Simulation summary

Q: What does MACE-MPA-0 (machine-learned potential) give for the (110) surface of WAs (space group I41md) (3.5 Å film)?
A: The surface energy is 1.07 J/m².

Task: estimate the DFT (LDA) result for the (001) surface of Cs2CaF4 (space group I4/mmm) (7.4 Å film) (remark: doubtful: it includes the strain energy of another functional's geometry).
Answer: surface energy 0.24 J/m²

Task: estimate the r2SCAN+D4 result for the (101) surface plane of tetragonal ThAsS (space group #129) (14.3 Å film).
Answer: surface energy 1.06 J/m²

Q: What does HSE12 give for the (110) surface of MnCo4 (space group I4/m) (11.6 Å film) (remark: doubtful: it includes the strain energy of another functional's geometry)?
A: The surface energy is 1.86 J/m².

Q: What does DFT (LDA) give for the (10-10) surface plane of hexagonal intermetallic YAuIn (space group #189) (6.6 Å film) (remark: doubtful: it includes the strain energy of another functional's geometry)?
A: The surface energy is 1.67 J/m².

Task: estimate the MEAM (force field) result for the (001) surface plane of tetragonal intermetallic Co<sub>2</sub>Ni (space group #141) (10.3 Å film).
Answer: surface energy 1.95 J/m²

Q: What does DFT-HSE06 give for the (10-10) surface of Hf3PtCu2Zn3 (space group P-62m) (11.8 Å film) (remark: doubtful: it includes the strain energy of another functional's geometry)?
A: The surface energy is 2.12 J/m².

Q: What does DFT (LDA) give for the (11-20) surface plane of rhombohedral intermetallic BaMgAgGa (space group #160) (4.7 Å film) (remark: doubtful: it includes the strain energy of another functional's geometry)?
A: The surface energy is 0.83 J/m².

Task: estimate the DFT-PBEsol result for the (11-20) surface plane of rhombohedral MgY<sub>2</sub>CoO<sub>6</sub> (magnesium yttrium cobalt oxide) (space group #148) (5.4 Å film).
Answer: surface energy 1.24 J/m²

Q: What does DFT (LDA) give for the (001) surface plane of monoclinic intermetallic Ba<sub>2</sub>Mg<sub>2</sub>ScBi<sub>4</sub> (space group #12) (14.4 Å film) (remark: doubtful: it includes the strain energy of another functional's geometry)?
A: The surface energy is 0.53 J/m².

Q: What does DFT-PBEsol give for the (10-10) surface plane of hexagonal Sc<sub>3</sub>Zn<sub>4</sub>Si<sub>2</sub> (scandium zinc silicide) (space group #189) (11.1 Å film)?
A: The surface energy is 1.72 J/m².

Q: What does DFT-HSE06 give for the (010) surface plane of orthorhombic intermetallic SrPd<sub>2</sub>Al (space group #59) (6.9 Å film) (remark: doubtful: it includes the strain energy of another functional's geometry)?
A: The surface energy is 1.00 J/m².